Relaxed structures from a DFT study of the gas-phase abstraction Ru(C2H5)Cp(CO)2 + F → Ru(C2H4)Cp(CO)2 + HF

They can include metastable forms and fragments. Learned potentials proposed many of the starting structures.

The reactants' complex (9 C, 1 F, 10 H, 2 O and 1 Ru atoms, doublet), relaxed in ωB97X-D3(BJ):
23
pbc="F F F"
Ru -0.284 0.259 0.077
C 1.647 0.101 -0.764
H 2.174 -0.357 0.084
H 1.649 -0.613 -1.604
C 2.313 1.41 -1.158
H 1.78 1.924 -1.976
H 2.367 2.092 -0.296
H 3.348 1.237 -1.504
C -1.322 -1.784 -0.171
H -1.331 -2.257 -1.153
C -0.35 -1.984 0.845
H 0.535 -2.614 0.764
C -0.79 -1.306 2.02
H -0.236 -1.228 2.952
C -1.947 -0.556 1.679
H -2.491 0.114 2.344
C -2.313 -0.876 0.343
H -3.202 -0.533 -0.184
C -0.72 0.391 -1.735
O -0.915 0.506 -2.855
C -0.362 2.143 0.211
O -0.42 3.273 0.328
F 0.869 0.657 1.754
